Calculated properties

rock-salt MgO with 2 Ti for Mg and 2 Mg vacancies per 16 formula units, stress-free C2/m structure, most stable ordering found, pseudocubic frame with a ≤ b ≤ c
functional: DFT (LDA)
remark: the same calculation in PBEsol on the r2SCAN+rVV10 structure missed its lab check
a-axis high-frequency permittivity ε∞: 3.74
ε^∞_bb: 3.68
cc component of the high-frequency dielectric tensor ε∞: 3.60

anatase TiO₂ co-doped with 2 Mg and 4 Sb on Ti sites per 12 formula units, lowest in energy of the arrangements tried, relaxed to σij = 0, P1̄ space group, indexed on the ideal anatase cell with a ≤ b
functional: DFT (PBEsol)
remark: the same calculation in PBEsol on the r2SCAN+rVV10 structure missed its lab check
a-axis high-frequency permittivity ε∞: 4.87
ε^∞_bb: 4.94
cc component of the high-frequency dielectric tensor ε∞: 4.88

perovskite phase of NaTaO₃, (110) film at +2% biaxial strain, space group Pna21, pseudocubic axes a ≤ b
functional: DFT (PBEsol)
remark: the same calculation in PBEsol on the r2SCAN+rVV10 structure missed its lab check
a-axis high-frequency permittivity ε∞: 5.25
ε^∞_bb: 5.25
cc component of the high-frequency dielectric tensor ε∞: 5.12

anatase TiO2 with 1 Zn for Ti and 2 interstitial H in 16 formula units, lowest arrangement found, stress-free, space group P1, the ideal anatase cell's axes a ≤ b
functional: DFT (LDA)
remark: the same calculation in PBEsol on the r2SCAN+rVV10 structure missed its lab check
a-axis high-frequency permittivity ε∞: 6.63
ε^∞_bb: 6.67
cc component of the high-frequency dielectric tensor ε∞: 5.94

coherent periodic TiO₂/HfO₂ multilayer in the anatase structure with (100)-oriented layers, 2 then 1 cation planes, stress-free relaxation, s.g. C2/m, axes from the ideal anatase lattice
functional: DFT (LDA)
remark: the same calculation in PBEsol on the r2SCAN+rVV10 structure missed its lab check; functionals give different space groups
a-axis high-frequency permittivity ε∞: 6.02
ε^∞_bb: 5.86
cc component of the high-frequency dielectric tensor ε∞: 5.56

8-formula-unit perovskite SrZrO₃ cell containing 2 K substituted for Sr and 1 vacant O site, cell relaxed to zero stress, most favorable configuration found, in space group Pm, pseudocubic coordinate system with a ≤ b ≤ c
functional: DFT (PBEsol)
remark: the same calculation in PBEsol on the r2SCAN+rVV10 structure missed its lab check
a-axis high-frequency permittivity ε∞: 4.53
ε^∞_bb: 4.59
cc component of the high-frequency dielectric tensor ε∞: 4.49

(Sc + V)-doped rutile TiO₂ (16-f.u. cell, Ti sites substituted with 1 Sc and 1 V), minimum-energy configuration among those examined, no residual stress, sp. gr. Cm, rutile parent-cell axes (a ≤ b)
functional: DFT (PBEsol)
remark: the same calculation in PBEsol on the r2SCAN+rVV10 structure missed its lab check
a-axis high-frequency permittivity ε∞: 7.12
ε^∞_bb: 7.12
cc component of the high-frequency dielectric tensor ε∞: 8.45

Sc-substituted rutile TiO₂ with interstitial lithium (16-f.u. supercell, 1 Sc_Ti, 1 Li_i), lowest-energy arrangement identified, zero stress, space group P1, ideal rutile cell setting with a ≤ b
functional: PBEsol on r²SCAN+rVV10 geometries
remark: this method missed its lab check; the rutile cell can't hold a distortion that may lower it
a-axis high-frequency permittivity ε∞: 6.83
ε^∞_bb: 6.88
cc component of the high-frequency dielectric tensor ε∞: 8.17

SrTiO₃ perovskite with 2 Er on Ti sites and 1 oxygen vacancy per 8 f.u., most stable configuration found, fully relaxed, P1 symmetry, pseudocubic a ≤ b ≤ c
functional: PBEsol on r²SCAN+rVV10 geometries
remark: this method missed its lab check
a-axis high-frequency permittivity ε∞: 4.95
ε^∞_bb: 5.06
cc component of the high-frequency dielectric tensor ε∞: 4.79

rutile TiO₂ with 1 Ti replaced by Pb and 2 O by F in a supercell of 16 formula units, lowest-energy arrangement identified, zero stress, space group C2, ideal rutile cell setting with a ≤ b
functional: DFT (PBEsol)
remark: the same calculation in PBEsol on the r2SCAN+rVV10 structure missed its lab check; the rutile cell can't hold a distortion that may lower it; the gap is narrow, which makes responses unsure
a-axis high-frequency permittivity ε∞: 6.99
ε^∞_bb: 6.99
cc component of the high-frequency dielectric tensor ε∞: 8.29

8-formula-unit perovskite SrZrO₃ cell containing 1 Y in place of Zr and 1 H on interstitial sites, most stable configuration found, fully relaxed, P1 symmetry, pseudocubic a ≤ b ≤ c
functional: PBEsol on r²SCAN+rVV10 geometries
remark: this method missed its lab check
a-axis high-frequency permittivity ε∞: 4.55
ε^∞_bb: 4.47
cc component of the high-frequency dielectric tensor ε∞: 4.57

perovskite BaZrO3 with 1 Sc for Zr and 1 F for O in 8 formula units, lowest arrangement found, stress-free, space group Pm, pseudocubic axes a ≤ b ≤ c
functional: DFT (LDA)
remark: the same calculation in PBEsol on the r2SCAN+rVV10 structure missed its lab check
a-axis high-frequency permittivity ε∞: 4.83
ε^∞_bb: 4.74
cc component of the high-frequency dielectric tensor ε∞: 4.89

anatase TiO₂ co-doped with 4 Mg and 8 Sb on Ti sites per 12 formula units, minimum-energy configuration among those tried, stress σ = 0, SG Cm, ideal anatase axes a ≤ b
functional: DFT (PBEsol)
remark: the same calculation in PBEsol on the r2SCAN+rVV10 structure missed its lab check; the gap is narrow, which makes responses unsure
a-axis high-frequency permittivity ε∞: 4.07
ε^∞_bb: 3.97
cc component of the high-frequency dielectric tensor ε∞: 4.05

perovskite phase of GdScO₃, (111) layer biaxially strained by +2%, P21/c space group, pseudocubic axes a, b, c sorted from shortest to longest
functional: DFT (PBEsol)
remark: the same calculation in PBEsol on the r2SCAN+rVV10 structure missed its lab check
a-axis high-frequency permittivity ε∞: 4.92
ε^∞_bb: 4.92
cc component of the high-frequency dielectric tensor ε∞: 4.66

perovskite SrTiO₃/SrZrO₃ (001) superlattice, 1:3 layering, zero stress, Pc, pc axes labelled a ≤ b
functional: DFT (LDA)
remark: the same calculation in PBEsol on the r2SCAN+rVV10 structure missed its lab check
a-axis high-frequency permittivity ε∞: 4.82
ε^∞_bb: 4.82
cc component of the high-frequency dielectric tensor ε∞: 4.90